Calculated properties

Formula & Symmetry & System & Functional & Remark & Result \\
\hline
CH3CH2C(O)CHCCHC(a) → CH3CHC(O)CHCCHC(a) + H(a) on the Ru(0001) facet & - & - & rev-vdW-DF2 & this method missed its lab check & activation energy from the adsorbed reactant 0.37 eV \\
wurtzite Al0.67Sc0.33N with Gd on 4.17% of the cation sites & - & stress-free, one quasi-random Al30Sc16Gd2N48 cell & DFT-PBEsol & the same calculation in r2SCAN+rVV10 missed its lab check & piezoelectric coupling coefficient k$_{t}$^2 25.1 % \\
gas-phase reaction SnH3(NH2) → SnH2(NH2) + H & - & - & a collision-limit estimate on ωB97M(2)//PBE0-D3(BJ) & not checked against measurements & log10 of the upper limit to the high-pressure-limit rate constant (s⁻¹) at 200 °C -17.4; log10 of the upper limit to the high-pressure-limit rate constant (s⁻¹) at 300 °C -11.5; log10 of the upper limit to the high-pressure-limit rate constant (s⁻¹) at 400 °C -7.3 \\
single molybdenum adatom on W(110) whose surface layer is a quarter Au & - & - & DFT-PBEsol & not checked against measurements; the added element's arrangement is assumed & E$_{d}$ (hopping, easiest direction) 1.611 eV; exchange diffusion barrier with a surface atom 0.985 eV \\
OH/H-terminated Si(100)-(2×1) (one of each per dimer, all OH on the same side of the dimer row) & - & band of the rock of CH3 bonded to C (mixed with the skeletal bend at N bonded to two C and Hf; skeletal bend at Hf bonded to three N and O; the 3rd highest in wavenumber of 3 such; one mode per cell) at the reacting site after the step O-H* + Hf(NEtMe)4 → O-Hf(NEtMe)3* + HNEtMe, 1.2 nm² per periodic cell & rev-vdW-DF2 & not checked against measurements; the product may have lower forms & surface-normal component of the infrared intensity per cell 0.6 km/mol \\
zinc-blende GaAs & F-43m & Sb on Ga's site, charge +2 & DFT-r2SCAN & such values missed their lab check, which had only other elements; one k-point can split like atoms by about 0.3 eV & Ga 2p binding-energy shift from the defect-free crystal in the initial-state approximation (average of 12 atoms 4.1 Å from the defect center) 0.51 eV \\
the aqueous half-reaction [Fe(C2O4)(H2O)4]⁺ + e⁻ ⇌ [Fe(C2O4)(H2O)4] & - & ligand, in any protonation state: oxalate & ωB97M-V/SMD//B3LYP-D4 with 12 explicit outer waters & the method's mean absolute error on like measurements is 0.19 V & E° vs SHE 0.81 V \\
wurtzite aluminum nitride & P6$_{3}$mc & H–vacancy defect pair (H$_\text{i}$–v$_\text{N}$), most stable geometry for each charge state & DD-r2SCAN & not checked against measurements & minimum eigenvalue of the elastic dipole tensor P(q = -2), electron chemical potential at the VBM (positive for a defect that expands the host) -2.1 eV; middle eigenvalue of the elastic dipole tensor, charge state -2, E$_{F}$ at the valence band maximum (positive for lattice expansion) 10.1 eV; elastic dipole tensor, max. principal value (q = -2, E$_{F}$ at VBM, > 0 for expansion) 12.8 eV \\
an extra Zn atom in amorphous LaAlO3 & - & charge 0, mean over cells' lowest sites & PBEsol on r2SCAN geometries & not checked against measurements; a learned potential made the glass & solution energy with respect to elemental bulk Zn 1.59 eV; solution energy relative to a free Zn atom 0.01 eV \\
loss of one F atom from adsorbed AlCl2F to the Al/Ni-terminated NiAl(110) surface, leaving AlCl2* and F* & - & - & harmonic transition-state theory on rev-vdW-DF2 & this method missed its lab check on barriers & log10 of the rate constant of the forward reaction in s⁻¹ at 200 °C 6.2; log10 of the rate constant of the forward reaction in s⁻¹ at 300 °C 7.5; log10 of the rate constant of the forward reaction in s⁻¹ at 400 °C 8.3; log₁₀(k_−1/s⁻¹), reverse step, per site with θ = 1 for each reacting adsorbate, T = 300 °C 11.9; log10 of the reactive sticking probability at 300 °C 0.0 \\
polar o-Hf$_{0.5}$Zr$_{0.5}$O$_{2}$ with 3.12% of the cations replaced by Ca and 1.56% of the O sites left vacant as compensation & - & (111) layer strained biaxially by -2%, random alloy modelled by a single Zr$_{16}$Hf$_{15}$CaO$_{63}$ SQS, no domain walls, long axis as 1 and polarization direction as 3, fluorite taken as the nonpolar reference & DFT-r2SCAN & not checked against measurements & stiffness matrix element C11 405 GPa; stiffness matrix element C22 403 GPa; stiffness matrix element C33 396 GPa; stiffness matrix element C23 137 GPa; stiffness matrix element C13 133 GPa; stiffness matrix element C12 166 GPa \\
wurtzite-type AlN with yttrium substituted on 8.33% of the cation sites & - & (0001) film, ε$_{xx}$ = ε$_{yy}$ = -2%, single SQS cell (Al$_{44}$Y$_{4}$N$_{48}$) & r2SCAN+rVV10 & this method missed its lab check & in-plane optical dielectric constant (perpendicular to c) 4.43; high-frequency dielectric constant parallel to the c axis 4.63 \\